crystal	system	functional	remark	isotropic ¹⁷O hyperfine coupling [MHz]	principal ¹⁷O hyperfine value (smallest in size) [MHz]	principal ¹⁷O hyperfine value (middle in size) [MHz]	principal ¹⁷O hyperfine value (largest in size) [MHz]
InGaZnO4 in a low-density amorphous state at 5.53 g/cm³	O atom (neighbours Zn at 2.00 Å (which has 4 O), Zn at 2.06 Å (5 O), Zn at 2.12 Å (4 O), In at 2.17 Å (6 O); 3.56 Å from the defect) at an O vacancy holding one H (charge 0; as H on metal; the missing O was bonded to 1 In, 1 Ga and 2 Zn; nearest metals Ga at 1.9 Å, Zn at 2.0 Å, In at 2.2 Å, Zn at 2.7 Å and Ga at 3.5 Å)	DFT-r2SCAN	not checked against measurements; a learned potential made the glass; it may ionize in a larger cell; this form is never the stable one in HSE06	-96.0	-86.0	-87.0	-115